First-principles data

1. As4BeSi2Zn (space group I-4, #82): PBEsol (remark: doubtful) ⟨ε_∞⟩ 11.93, lattice thermal conductivity (κ_xx + κ_yy + κ_zz)/3 at 300 K 34.52 W m-1 K-1, κ_ph(300 K) perpendicular to the c axis 35.22 W m-1 K-1, c-axis lattice thermal conductivity at 300 K 33.11 W m-1 K-1, lattice thermal conductivity (κ_xx + κ_yy + κ_zz)/3 at 300 K with one isotope per element 36.19 W m-1 K-1, static refractive index n(0) averaged over directions 3.454
2. La-Au-Ga compound LaAuGa (space group Imm2, #44): PBEsol resistivity ρ at 300 K 40.2 μΩ-cm
3. 1T-zirconium(IV) sulfide: r2SCAN+D3(BJ) highest Gamma-point phonon wavenumber of the calculated cell 330.3 cm-1
4. Ge2STe2Se (space group Cm): r2SCAN+D3(BJ) highest Gamma-point phonon wavenumber of the calculated cell 387.9 cm-1, mixing energy relative to Ge2SSe3 and Ge2STe3 in the Cm structure 5.448 meV atom⁻¹
5. HgCd2S2Se (space group I-4m2): r²SCAN volume 26.8 A^3/atom
6. Ca-Mg-Sc-Ag compound CaMgScAg3 (space group I4/mmm, #139): GAM volume 22.7 A^3/atom
7. V6CuPd (space group Pm-3): PBEsol average DOS within approximately ±0.2 eV of the Fermi level 1.497 states/eV per atom, G_H 90.09 GPa, isotropic Young's modulus in the Voigt–Reuss–Hill (VRH) scheme 236.1 GPa, elastic tensor component C11 380.7 GPa, elastic tensor component C12 121.0 GPa, elastic tensor component C44 70.29 GPa
8. Pd-Li compound Pd7Li (space group Fm-3m, #225): HSE06 formation enthalpy -0.20 eV atom⁻¹
9. NiAs-type aluminium phosphide: PBEsol average DOS within approximately ±0.2 eV of the Fermi level 0.180 states/eV per atom, average band velocity magnitude at E_F 5.729 10⁵ m/s
10. YSc2InN4 (yttrium scandium indium nitride) (space group Pmmm, #47): PET-OMat-S (machine-learned potential) (remark: without LO-TO splitting) highest optical phonon frequency at Γ 589 cm-1
11. Al4GaN5 (space group R-3m): r²SCAN theoretical E_g (direct) 4.900 eV
12. TiVInC (titanium vanadium indium carbide) (space group P6_3mc, #186): r²SCAN average DOS within approximately ±0.2 eV of the Fermi level 0.600 states/eV per atom
13. Hf-Nb-Ni compound HfNbNi (space group Ima2, #46): PBEsol+DMFT largest lasting magnetic moment of any d shell in the paramagnetic regime 0.158 μB, maximum instantaneous local moment of a d shell 1.768 μB, m*/m_band 1.117
14. W2MoGeC4 (space group P3m1), -1% biaxial strain in the (11-20) plane: mBEEF average DOS within approximately ±0.2 eV of the Fermi level 0.503 states/eV per atom
15. Ca-Zn-Al compound CaZnAl2 (space group R-3m, #166): PBEsol average DOS within approximately ±0.2 eV of the Fermi level 0.417 states/eV per atom, average band velocity magnitude at E_F 6.585 10⁵ m/s, G_H 31.37 GPa, isotropic Young's modulus in the Voigt–Reuss–Hill (VRH) scheme 77.58 GPa, elastic tensor component C11 117.2 GPa, elastic tensor component C12 28.71 GPa
16. Zr-Ag-In compound Zr4AgIn (space group P2/m, #10): HISS theoretical band gap E_g 0.00 eV